formula; symmetry; case; theory; remark; ¹⁹F principal hyperfine coupling constant (smallest in magnitude) [MHz]; ¹⁹F hyperfine A-tensor eigenvalue with the second-largest absolute value [MHz]; principal value of A(¹⁹F) with the largest magnitude [MHz]; core-polarization contribution to the isotropic ¹⁹F hyperfine constant [MHz]
alpha-Al2O3; R-3c; substitutional F impurity at the O site adjacent to a substitutional F impurity at the O site (F_O–F_O), charge +1, spin 1/2, about C2 symmetry, nucleus: F with 2 Al at 1.80 to 1.86 Å, part of the defect, 2.38 Å from the atom with the most spin, mean of 2 alike; HSE06; "this charge is never the stable one; in a test radical the isotropic part was over 25% off the all-electron value"; 1309; 1315; 1624; -42.5